clean Ru(0001), surface Ru atom (bonded to 9 Ru, and to F and Mo of the adsorbate; level with the adsorbate-free surface's top heavy atom) beside intact adsorbed MoF6, θ = 0.99 nm⁻² by RPBE ΔSCF on r²SCAN+rVV10 geometries (remark: its lab check passed, but had no case like this; at best metastable, as a reacted form is lower) → Ru 3d5/2 BE (vs. EF, one-point calibration to experiment) 279.95 eV, Ru 3d5/2 CLS relative to the substrate component -0.04 eV
lone molybdenum adatom on a pseudomorphic Zn monolayer film on Cu(100) by RPBE (remark: the same calculation in r2SCAN+rVV10 missed its lab check on metal adatoms; the adatom is metastable, as it's lower once it enters or rearranges the surface; the adatom is partly embedded, or the surface buckles under it; the added element's arrangement is assumed) → adsorption energy referenced to the isolated gas-phase atom (negative if bound) -2.334 eV
Ge–Si oxidation reaction between HO2⁻ and the Ge(SiH3)(OH)2–SiH3 molecular cluster model of SiGe in aqueous solution, 1 further explicit water, etchant at 1 mol/L, multistep oxidation by DLPNO-CCSD(T)/CBS//B3LYP-D4 plus ωB97M-V/SMD solvation (remark: this method missed its lab check; the change with temperature is unreliable; with so few waters the separated reactants lie too high, so the etchant seems too reactive; ωB97M-V's barriers for Ge and SiGe are far above those from measured etch rates) → base-10 logarithm of the per-bond Eyring rate in s⁻¹ at 80 °C and an etchant concentration of 1 mol L⁻¹ 8.2
Rh-for-Ti substitution in amorphous Ti42C17N41, mean across local environments, one per site by RPBE on r²SCAN geometries (remark: not checked against measurements; a learned potential made the glass) → energy of substitution with Rh and Ti chemical potentials taken from the bulk elements 3.29 eV
chlorine-terminated Ge(001)-2×1 surface, reaction GeH4(g) + Cl* → H* + GeH3Cl(g) (exchange with a surface group; the two bonds swap partners) at a surface Ge atom, periodic surface cell, 2.56 nm² by HSE06-D3(BJ)//r²SCAN+rVV10 (remark: not checked against measurements) → Ea from the adsorbed state 1.22 eV, transition-state energy relative to the separated reactants 1.03 eV, energy barrier of the reverse surface reaction, from adsorbed products 1.30 eV, Ea,overall incl. desorption (largest energy increase from any state to a later one) 1.22 eV
initially bare RuAl(110), after adsorbing 8.0 S per nm², reaction S(g) → S(surface), 1.00 nm² cell by rev-vdW-DF2//r²SCAN+rVV10 (remark: r2SCAN+rVV10 missed its lab check; r2SCAN+rVV10's magnetism here may be an artefact) → mean energy of reaction for building up this coverage from zero -5.16 eV
amorphous TiO2 with 4.1 OH/nm², MoO2Cl2 adsorbed on a full inhibitor layer of butylphosphonic acid (bound by BuPO3H2 + OH* → PC4H10O3* + H2O; 3.4 per nm²), less one molecule per cell,, simulation cell cross-section 1.46 nm² by transition-state theory on HSE06-D3(BJ)//r²SCAN+rVV10 (remark: not checked against measurements; one patch of a glass that a learned potential made; the reference layer relaxed to a lower form; with estimated vibrations) → Arrhenius parameter Ea of molecular desorption at 400 °C 0.92 eV, log10 of the first-order rate constant for molecular desorption in s⁻¹ at 250 °C 9.0, log10 of the first-order rate constant for molecular desorption in s⁻¹ at 400 °C 11.0, log10 of the first-order rate constant for molecular desorption in s⁻¹ at 550 °C 12.2
the gas-phase reaction SiH2Me2 + NH3 → SiHMe2(NH2) + H2 by transition-state theory on ωB97M-V//PBE0-D3(BJ) (remark: not checked against measurements; the barrier from the reactants' complex may be much higher) → log10 of the pseudo-first-order rate coefficient (s⁻¹) at 200 °C under 100 Pa of the co-reactant -15.8, log10 of the pseudo-first-order rate coefficient (s⁻¹) at 300 °C under 100 Pa of the co-reactant -12.6, log10 of the pseudo-first-order rate coefficient (s⁻¹) at 400 °C under 100 Pa of the co-reactant -10.3
gaseous 1-methoxy-2-methyl-2-propanol (Hmmp), C atom (bonded to 2 H, O and C), isolated molecule by r²SCAN+rVV10 → d_C-H 1.10 Å, d_C-O 1.42 Å, bond distance R(C–C) 1.52 Å
Al5W (P6322) by RPBE + Boltzmann transport (remark: the same calculation in r2SCAN missed its lab check) → ρa(673 K), phonon-limited 26.6 μΩ cm, phonon-limited electrical resistivity along c at 673 K 41.6 μΩ cm, phonon-limited electrical resistivity at 673 K, averaged over directions 30.2 μΩ cm
two-atom system of uncharged Zn and Au in free space, lowest-energy state found, μ > 0 for Au(δ+) polarity by scalar-relativistic r²SCAN → electric dipole moment at an internuclear distance of 0.35 Å -1.28 D, electric dipole moment at an internuclear distance of 0.4 Å -2.50 D, electric dipole moment at an internuclear distance of 0.45 Å -3.08 D, electric dipole moment at an internuclear distance of 0.5 Å -2.40 D, electric dipole moment at an internuclear distance of 0.6 Å -1.71 D, electric dipole moment at an internuclear distance of 0.7 Å -0.92 D
amorphous In-Ga-Zn oxide (In:Ga:Zn = 1:1:2), O atom (bonded to 2 In and 2 Zn; 2.97 Å from the defect) at interstitial H (charge -1; as H on metal; nearest metals Zn at 1.7 Å, Ga at 1.7 Å, Zn at 2.9 Å, Zn at 3.0 Å and In at 3.3 Å) by r²SCAN (remark: not checked against measurements; a learned potential made the glass; usually not the lowest form at this charge; includes a lasting rearrangement of the glass; without the cell's charged background, about 0.2 eV higher per unit of positive charge; with the core hole its sign may differ) → initial-state O 1s core-level shift (CLS) from the mean O binding energy in the defect-free film 0.12 eV, initial-state ΔBE(O 1s) vs. the same atom without the defect -0.07 eV